Calculated properties

1. gas-phase reaction [GaMe2(vinyl)]2 → 2 GaMe2(vinyl): a collision-limit estimate on ωB97M-V//PBE0-D3(BJ) (remark: not checked against measurements; at the collision or kT/h limit) log10 of an upper bound on the high-pressure rate constant in s⁻¹ at 200 °C 13.0
2. Ta(NH3)I5* dissociation to Ta(NH3)I4* + I* over ε-TaN(10-11) with N termination: r2SCAN+rVV10//rev-vdW-DF2 (remark: the same calculation in rev-vdW-DF2 missed its lab check) activation barrier relative to the adsorbed reactant 0.02 eV
3. pre-fluorinated monoclinic HfO2(-111) (rearranged, F-bearing) that has lost 3.1 O/nm² and gained 2 F in place of each lost atom, removal of one surface atom as HfF4(g), A = 1.31 nm² per surface cell: r2SCAN+rVV10 (remark: not checked against measurements; a rebuilt layer, which a real surface needn't reach; an upper bound) lowest removal energy found among the sites, with any ligands supplied by the surface 2.53 eV
4. otherwise H-passivated 4H-SiC(0001) surface with bilayer-high steps, reaction SiCl3CH3(g) → SiCl2CH3* + Cl* (dissociative adsorption) at two neighbouring atoms of a step's edge (bare C and bare C), lateral cell area of 2.62 nm²: transition-state theory on r2SCAN+rVV10 (remark: this method missed its lab check on barriers; a spin crossing wasn't calculated; the saddle may be that of another motion) base-10 logarithm of the per-site rate (s⁻¹, per free site) of barrier crossing from the gas at 1 Torr and 1100 °C -3.9, base-10 logarithm of the per-site rate (s⁻¹, per free site) of barrier crossing from the gas at 1 Torr and 1350 °C -3.2, base-10 logarithm of the per-site rate (s⁻¹, per free site) of barrier crossing from the gas at 1 Torr and 1600 °C -2.6, log10 of the surface reaction rate constant in s⁻¹, starting from the adsorbed state, at 1100 °C 5.5
5. the reaction Ru(CH2CHCHCH2)(PhEt)* → Ru(CH2CHCHCH)(PhEt)* + H* on Ru(0001) precovered with 7.5 NH per nm², 1.59 nm² cell, PhEt: ethylbenzene: optB88-vdW//rev-vdW-DF2 (remark: the same calculation in rev-vdW-DF2 missed its lab check on clean surfaces' barriers) activation barrier relative to the adsorbed reactant 0.71 eV, apparent activation energy relative to the gas-phase reactant -0.33 eV, ΔE_a,app (covered − clean), with gas-phase reference states 2.27 eV
6. S at the Ir(111)/TaN(0001) coincidence interface with Ta-terminated WC-type TaN, 1 solute per 1.02 nm², 16:13 surface unit cell match, twist angle 13.9°, TaN strain 2.7% and 2.7%: GGA-PBEsol (remark: the same calculation in r2SCAN missed its lab check; an idealized interface, with no sites tried inside the TaN; the conductor would break within itself first) free-surface minus interface segregation energy per solute atom (Rice-Wang, negative = embrittling), with the solute on the Ir fracture surface -3.76 eV
7. Mo(HCl)(NH)Cl4 adsorbed on Mo/N-terminated β-Mo2N(001): RPBE//rev-vdW-DF2 (remark: the same calculation in rev-vdW-DF2 missed its lab check) E_form using solid Mo and HCl, NH3 and H2 gases as references -3.05 eV
8. dissociative electron capture by AgO yielding Ag⁻ + O in the gas phase: B2GP-PLYP-D3(BJ)//ωB97X-D3(BJ) (remark: not checked against measurements) thermochemical onset at 0 K 0.70 eV
9. amorphous Al2O3 with 7.2 OH per nm², reaction O-H* + HfCl4 → O-HfCl3* + HCl at a full inhibitor layer of acetylacetone (enol) (bound by Hacac + OH* → C5H7O2* + H2O; 3.6 per nm²), 1.11 nm² cell: r2SCAN+rVV10 (remark: not checked against measurements; one patch of a glass that a learned potential made; the slab has a lower form) apparent activation energy relative to the separated reactants 0.69 eV, activation barrier from the adsorbed state 2.29 eV, inhibitor-induced shift in transition-state energy (inhibited minus uninhibited surface, each at its best site) 2.38 eV, adsorbed-product state energy with respect to the isolated reactants 0.48 eV, reaction energy including product desorption, relative to the separated reactants 0.40 eV
10. aqueous conversion of [Mn(C2H4NO2)(H2O)4]⁺ (octahedral, sextet, ligand bound by 1 amine N and 1 carboxyl O) to [Mn(C2H4NO2)(H2O)3]⁺ (trigonal bipyramidal, sextet, ligand bound by 1 amine N and 1 carboxyl O), balanced by liquid water; ligand, in any protonation state: glycinate: r2SCAN-D4/SMD//B3LYP-D4 with no outer waters (remark: not checked against measurements) change in standard Gibbs free energy at 25 °C 12.3 kJ/mol
11. bare wurtzite ZnO(10-10), reaction Zn* + WCl6(g) → [1 W in Zn's place, with 4 Cl adsorbed]* + ZnCl2(g) at a top Zn atom (originally bonded to 3 O), 1.34 nm² cell: ωB97M-V//r2SCAN+rVV10 (remark: not checked against measurements; a state may be metastable) ΔE_rxn of the conversion -6.70 eV
12. gaseous Ru(acac), name: (acetylacetonato)ruthenium: B2GP-PLYP-D3(BJ)//ωB97X-D3(BJ) (remark: a ground state's spin is unsure) E_elec(S = 3/2) − E_elec(S = 1/2) 0.08 eV
13. amorphous In-Ga-Zn oxide (In:Ga:Zn = 3:1:2), Zn atom (bonded to 3 O and 1 H; to 4 O without the defect; 1.67 Å from the defect) at interstitial H (charge -1; as H on metal; nearest metals Zn at 1.6 Å, Zn at 1.7 Å, Ga at 3.1 Å, In at 3.3 Å and In at 3.3 Å): LAK on r2SCAN geometries (remark: such values missed their lab check; a learned potential made the glass; usually not the lowest form at this charge) C_Q (e²qQ/h) of ⁶⁷Zn -17.5 MHz
14. clean Cu(111) surface, intact adsorbed H2S, adsorption density 1.14 nm⁻²: r2SCAN on r2SCAN+rVV10 geometries work function (WF) of the surface with the adsorbed species 4.16 eV
15. Zn-O cleavage step in wet etching of In, Ga, Zn or Sn oxide (e.g. IGZO or ITO) with aqueous HF (cluster model Zn(OH)(H2O)2-OGa(OH)2(H2O)), 3 additional explicit waters, etchant concentration 1 mol/L, via initial coordination of the entering group to the metal: LC-ωPBE-D3(BJ)/SMD//B3LYP-D4 (remark: this method missed its lab check; includes the metal's uptake of water; the metal may hold too few waters; forms with a further bridge, which can be much lower, were left out) reactant-complex free energy at 25 °C, referenced to the free reactants -24.5 kJ/mol, G_rel of the 1st TS (forming Zn–F bond, 25 °C, zero at separated reactants) -8.1 kJ/mol, free energy at 25 °C of the intermediate with the bond unbroken and a new non-aqua ligand on the metal centre, relative to the isolated reactants -30.2 kJ/mol, G(TS2) − G(separated reactants) for the Zn–O bond-breaking step at 25 °C -2.2 kJ/mol, ΔG of the product complex vs. separated reactants (25 °C) -24.4 kJ/mol
16. elementary step cyclo[C(CHCH3)CHCHCHCHCH]* + O* -> cyclo[C(CHCH2)CHCHCHCHCH]* + OH* on the Mo(321) surface: rev-vdW-DF2 r(C···H) of the scissile bond in the transition structure 1.43 angstrom, H–O distance in the transition state, forming bond 1.21 angstrom, abs(ν_imag) at the TS, rigid slab 1365 1/cm, net atomic Bader charges summed over the adsorbate in the transition state -1.96 e, ZPVE correction to the forward barrier height -0.11 eV
17. a bilayer of H-WSTe (S-W-Te from the bottom) on MoSe2 in AbA AbA stacking, sites lettered from the bottom, anions in capitals, strained to a common lattice: HSE06-D3(BJ) on r2SCAN+rVV10 geometries (remark: not checked against measurements) ΔV (top vacuum − bottom vacuum) 1492.3 mV
18. β-Si3N4, iridium interstitial defect, μ_tot(q = +3) = 0 μB, μ_tot(q = +2) = 1 μB: r²SCAN (remark: such values missed their lab check) E(q = +3, R_eq of q = +2) − E(q = +3, R_eq of q = +3) 1.04 eV, electron–phonon coupling strength (Huang–Rhys factor) in charge state +3, from the geometry of charge state +2 17, energy of the effective phonon mode at charge +3, 1D configuration coordinate for the +3/+2 transition 53 meV, E(q = +2, R_eq of q = +3) − E(q = +2, R_eq of q = +2) 1.05 eV, electron–phonon coupling strength (Huang–Rhys factor) in charge state +2, from the geometry of charge state +3 20, energy of the effective phonon mode at charge +2, 1D configuration coordinate for the +3/+2 transition 46 meV
19. polar orthorhombic Hf0.5Zr0.5O2 (space group 29) with cation-site Y at 12.5% and compensating O vacancies on 3.12% of the O sublattice, coherently strained (001) film, 0% biaxial, disorder represented by one Hf14Zr14Y4O62 quasirandom cell, single ferroelectric domain, 1-axis long, 3-axis parallel to the fluorite-referenced polarization: r2SCAN+rVV10 clamped-ion term e33^(0) 0.50 C/m2, internal-strain contribution to the piezoelectric constant e33 -1.26 C/m2, clamped-ion C33 423 GPa
20. gaseous GaMe2(OH), name: hydroxodimethylgallium: CCSD(T)//ωB97X-D3(BJ) (remark: not checked against measurements; the ion is at best metastable) electron affinity E(optimized neutral) − E(optimized anion) -0.06 eV, vertical photodetachment energy of the anion 0.79 eV
21. baddeleyite (ZrO2), zirconium-site vacancy, charge -1, spin 1/2, about C1 symmetry, nucleus: O with 1 O at 1.31 Å and 1 Zr at 2.75 Å, part of the defect and with the most spin: HSE06 (remark: the state is in doubt) p contribution to the site's PAW-sphere spin magnetisation 0.528 electrons
22. OSG network (SiCOH) of composition Si30C10O55H30 with a third as many CH3 groups as silicon atoms, reaction Si-O + HCl → Si-Cl + H-O of one molecule with one Si-O bond, breaking one 1.62 Å bond, chosen for its low saddle-point energy, between an attacked Si with 4 O ligands and a leaving O linking 2 Si at an angle of 122°: r2SCAN+rVV10 (remark: this method missed its lab check on reaction energies; the glass is a bond-switching model) energy of reaction from the separated gas molecule and glass, negative when energetically favored 0.21 eV
23. HBr adsorbate on (021)-oriented C49 TiSi2 terminated by its Si plane (lattice constants a < c < b): rev-vdW-DF2 (remark: some starts fell apart, so it may be short-lived) Br–H bond distance in the adsorbate 1.48 angstrom
24. SiO2 (space group P3121), (0001) surface, α-quartz structure, 16.2 Å slab, cut between atomic planes 0.54 Å apart, with O outermost on both sides, reconstructed in a cell of 4.91 × 8.51 Å, for the O atom 2.30 Å below the outermost atom: r²SCAN (remark: may depend on the slab's thickness; the slab may have begun to change phase, so it may depend on the thickness) q_Bader -1.64 e, minimum O-Si distance 1.629 angstrom